{"formula": "gaseous Ti(NCO)4", "case": "name: tetrakis(isocyanato)titanium", "xc": "binary-encounter-Bethe (BEB) theory on G0W0 levels//ωB97X-D3(BJ)", "remark": "not checked against measurements", "total electron ionization cross section at 100 eV [Å²]": 21.3, "total electron ionization cross section at 200 eV [Å²]": 18.2, "total electron ionization cross section at 500 eV [Å²]": 11.3, "total electron ionization cross section at 1000 eV [Å²]": 7.03}
{"formula": "clean InSb (110) facet", "case": "reaction CBr4(g) → CBr3* + Br* (dissociative adsorption; CBr3 goes to the Sb atom and Br to the In atom) at two bonded surface atoms (bare In and bare Sb), 1.80 nm² cell", "xc": "r2SCAN+rVV10", "remark": "this method missed its lab check on barriers; its electronic state is in doubt", "forward barrier from an intermediate state [eV]": 0.52, "transition-state energy relative to the separated reactants [eV]": -0.26, "reverse activation energy [eV]": 1.99}
{"formula": "F_O defect in melt-quenched amorphous InGaZnO4 (quench rate: 270 K/ps)", "case": "at an O site originally bonded to Ga at 1.83 Å, Zn at 2.02 Å, In at 2.14 Å, In at 2.21 Å", "xc": "HSE", "remark": "a learned potential made the glass; not checked against measurements; one site in one model", "Fermi level, counted upwards from the conduction band minimum, at which the ion takes two electrons and parts into a neutral O vacancy and a distant ion (charge +1) [eV]": 0.20}
{"formula": "hexagonal SiC", "sg": "P6_3mc, no. 186", "case": "interstitial fluorine at the basal 30° Shockley partial with an carbon core, 4H polytype, Burgers vector 1/3⟨1-100⟩, line along ⟨11-20⟩, glide plane (0001), core structure: glide set, with its core atoms paired along the line, one defect per 12.3 Å of line", "xc": "r²SCAN", "nearest-neighbor distance of F at the dislocation core, charge state -1 [angstrom]": 1.88, "Löwdin charge on F at the dislocation core in charge state -1 [e]": -0.50, "core-centre distance of the minimum-energy site, charge -1 [angstrom]": 0.1, "excess Voronoi volume, in the undecorated dislocation core, of the lowest-energy site for defect charge -1 [%]": 2.8}
{"formula": "monoclinic ZrO2", "sg": "P2_1/c, no. 14", "case": "nearest-neighbor F_O–F_i pair, charge -1, spin 1/2, on the O site with 3 Zr at a mean 2.09 Å, about C1 symmetry, nucleus: O with 4 Zr at 2.17 to 2.30 Å, 2.19 Å from the atom with the most spin", "xc": "r2SCAN on HSE06 geometries", "CQ(¹⁷O) [MHz]": -0.23, "∫(ρ↑ − ρ↓) dV over the atom's Voronoi cell [electrons]": 0.045}
{"formula": "GaN", "case": "nearest-neighbor Mn_Ga–V_N pair, net spin 5 μB at charge 0 and 4 μB at charge -1", "xc": "HSE", "remark": "such values missed their lab check", "PL FWHM (0 K, hole capture, initial charge -1) [eV]": 0.39}
{"formula": "Cu diffusion along the Σ13 (31-40)[0001] symmetric tilt grain boundary in hcp Ru", "xc": "r²SCAN", "remark": "this method missed its lab check", "relative energy of substitutional Cu, referenced to the most stable Cu state there [eV]": 0.00, "E(Cu_Ru + V_Ru pair) − E(most stable Cu state there) [eV]": 1.16, "excess energy of interstitial or interstitialcy Cu over the most favorable Cu state there [eV]": 1.47}
{"formula": "amorphous indium zinc oxide with an atomic In:Zn ratio of 1:1", "case": "O atom (bonded to 1 In and 2 Zn; 3.56 Å from the defect) at an O vacancy (charge +2; the missing O was bonded to 1 In and 2 Zn; nearest metals Zn at 2.0 Å, In at 2.1 Å, Zn at 2.4 Å, Zn at 3.4 Å and Zn at 3.4 Å)", "xc": "HSE06 on r2SCAN geometries", "remark": "such values missed their lab check; a learned potential made the glass; includes a lasting rearrangement of the glass", "¹⁷O QCC (C_Q) [MHz]": 5.03}